Simulation summary

We ran harmonic transition-state theory on rev-vdW-DF2 on MoOCl3* + Zn* → MoOCl2* + ZnCl* on Mo(110) predosed to 14.3 Zn per nm² (slab cell with a surface area of 1.12 nm²) (remark: this method missed its lab check on clean surfaces' barriers; a lower minimum lies just before the saddle; may be too fast, as any rise to the separated fragments isn't counted) and found that its log10 of the forward reaction rate per site in s⁻¹ at unit coverages and 200 °C is 13.0, its log10 of the forward reaction rate per site in s⁻¹ at unit coverages and 300 °C is 13.0 and its log10 of the forward reaction rate per site in s⁻¹ at unit coverages and 400 °C is 12.9.

We ran harmonic transition-state theory on rev-vdW-DF2 on the bond scission of adsorbed NHN that gives NH* and N* on rhodium (100) (remark: this method missed its lab check on barriers) and found that its log10 k_fwd (s⁻¹) at 200 °C is 4.9, its log10 k_fwd (s⁻¹) at 300 °C is 6.3, its log10 k_fwd (s⁻¹) at 400 °C is 7.4 and its log10 of the backward rate constant in site⁻¹ s⁻¹ at 300 °C and unit coverages is -3.0.

We ran harmonic transition-state theory on optB88-vdW//rev-vdW-DF2 on the elementary step H2* → 2H* on Ir(111) in the presence of 7.8 CO* per nm² (slab cell with a surface area of 1.03 nm²) (remark: the same calculation in rev-vdW-DF2 missed its lab check on clean surfaces' barriers; DFT didn't follow the whole path) and found that its log10 k_fwd (s⁻¹) at 200 °C is 8.9, its log10 k_fwd (s⁻¹) at 300 °C is 9.3, its log10 k_fwd (s⁻¹) at 400 °C is 9.5, its log10 of the backward rate constant in site⁻¹ s⁻¹ at 300 °C and unit coverages is 7.1 and its log10(sr) at 300 °C, with sr the reactive sticking coefficient without blocking by the layer is -2.5.

When the reaction Al(CH3)2Cl* → Al(CH3)2* + Cl* on Al-terminated RuAl(100) precovered with 2.5 acac per nm² (1.61 nm² cell, acac: acetylacetonate) is calculated with harmonic transition-state theory on optB88-vdW//rev-vdW-DF2 (remark: the same calculation in rev-vdW-DF2 missed its lab check on clean surfaces' barriers; the saddle has no imaginary mode on a rigid slab; may be too fast, as any rise to the separated fragments isn't counted), the log10 k_fwd (s⁻¹) at 200 °C is -0.5, the log10 k_fwd (s⁻¹) at 300 °C is 1.7 and the log10 k_fwd (s⁻¹) at 400 °C is 3.2.

When the reaction RuO3(OH)* → RuO4* + H* on Ru(10-11) is calculated with harmonic transition-state theory on optB88-vdW//rev-vdW-DF2 (remark: the same calculation in rev-vdW-DF2 missed its lab check on barriers; a bond is so stretched that an adsorbate may be little more than its pieces; the barrier may be far too high, as the path may not begin at the reactant's lowest pose), the log10 k_fwd (s⁻¹) at 200 °C is 0.6, the log10 k_fwd (s⁻¹) at 300 °C is 2.8 and the log10 k_fwd (s⁻¹) at 400 °C is 4.3.

When N(CH3)2 group transfer from adsorbed Al(N(CH3)2)Cl2 to the Al-terminated NiAl(100) surface leaving adsorbed AlCl2 is calculated with harmonic transition-state theory on optB88-vdW//rev-vdW-DF2 (remark: the same calculation in rev-vdW-DF2 missed its lab check on barriers), the log10 k_fwd (s⁻¹) at 200 °C is 5.1, the log10 k_fwd (s⁻¹) at 300 °C is 6.6, the log10 k_fwd (s⁻¹) at 400 °C is 7.7, the log10 of the backward rate constant in site⁻¹ s⁻¹ at 300 °C and unit coverages is 8.7 and the base-10 logarithm of the reactive sticking coefficient at 300 °C is 0.0.

We ran harmonic transition-state theory on r²SCAN+rVV10//rev-vdW-DF2 on the reaction Cu(hfac)(vtms)* → Cu(hfac)* + vtms* on Al-terminated θ-CuAl2(001) precovered with 1.6 hfac per nm² (1.83 nm² cell, hfac: hexafluoroacetylacetonate, vtms: vinyltrimethylsilane, SiC5H12) (remark: the same calculation in rev-vdW-DF2 missed its lab check on clean surfaces' barriers; the surface itself rearranges; the layer rearranges into a higher form than its reference, and a lower one may exist; may be too fast, as any rise to the separated fragments isn't counted; further bonds break past the saddle) and found that its log10 k_fwd (s⁻¹) at 200 °C is 1.6, its log10 k_fwd (s⁻¹) at 300 °C is 3.8, its log10 k_fwd (s⁻¹) at 400 °C is 5.3 and its log10(sr) at 300 °C, with sr the reactive sticking coefficient without blocking by the layer is 0.0.

When the reaction HN(CH3)2* → CH3NHCH2* + H* on Co/Si-terminated CoSi2(110) is calculated with harmonic transition-state theory on optB88-vdW//rev-vdW-DF2 (remark: the same calculation in rev-vdW-DF2 missed its lab check on barriers), the log10 k_fwd (s⁻¹) at 200 °C is 2.2, the log10 k_fwd (s⁻¹) at 300 °C is 4.0, the log10 k_fwd (s⁻¹) at 400 °C is 5.3, the log10 of the backward rate constant in site⁻¹ s⁻¹ at 300 °C and unit coverages is 3.4 and the base-10 logarithm of the reactive sticking coefficient at 300 °C is -2.6.

We ran harmonic transition-state theory on rev-vdW-DF2 on the reaction H2* + Cl* → HCl* + H* on Al-terminated D023-ZrAl3(110) (remark: this method missed its lab check on barriers; DFT didn't follow the whole path) and found that its log10 of the forward reaction rate per site in s⁻¹ at unit coverages and 200 °C is -5.1, its log10 of the forward reaction rate per site in s⁻¹ at unit coverages and 300 °C is -2.6, its log10 of the forward reaction rate per site in s⁻¹ at unit coverages and 400 °C is -0.8 and its log10 of the backward rate constant in site⁻¹ s⁻¹ at 300 °C and unit coverages is 10.7.

When the reaction CH3N(CH2)CH2CH2N* → CH2N(CH2)CH2CH2N* + H* on Al-terminated Ni2Al3(10-11) is calculated with harmonic transition-state theory on rev-vdW-DF2 (remark: this method missed its lab check on barriers), the log10 k_fwd (s⁻¹) at 200 °C is -2.8, the log10 k_fwd (s⁻¹) at 300 °C is -0.1, the log10 k_fwd (s⁻¹) at 400 °C is 1.9 and the log10 of the backward rate constant in site⁻¹ s⁻¹ at 300 °C and unit coverages is -2.7.

We ran harmonic transition-state theory on r²SCAN+rVV10//rev-vdW-DF2 on the reaction cyclo[CH(SiCl)CHCHCHCH]* → cyclo[CH(Si)CHCHCHCH]* + Cl* on Si/Ti-terminated Ti5Si3(0001) (remark: the same calculation in rev-vdW-DF2 missed its lab check on barriers; run without spin, with rev-vdW-DF2's change with spin added; the program warned about an electronic state) and found that its log10 k_fwd (s⁻¹) at 200 °C is 12.0, its log10 k_fwd (s⁻¹) at 300 °C is 12.1, its log10 k_fwd (s⁻¹) at 400 °C is 12.2 and its log10 of the backward rate constant in site⁻¹ s⁻¹ at 300 °C and unit coverages is 0.7.

When adsorbed P(CH3)3 splitting into adsorbed P(CH3)2 and CH3 on the η2-CuAl(001) slab (Al/Cu-terminated, axes b < c < a) is calculated with harmonic transition-state theory on r²SCAN+rVV10//rev-vdW-DF2 (remark: the same calculation in rev-vdW-DF2 missed its lab check on barriers), the log10 k_fwd (s⁻¹) at 200 °C is -6.8, the log10 k_fwd (s⁻¹) at 300 °C is -3.2, the log10 k_fwd (s⁻¹) at 400 °C is -0.7, the log10 of the backward rate constant in site⁻¹ s⁻¹ at 300 °C and unit coverages is -8.3 and the base-10 logarithm of the reactive sticking coefficient at 300 °C is -6.8.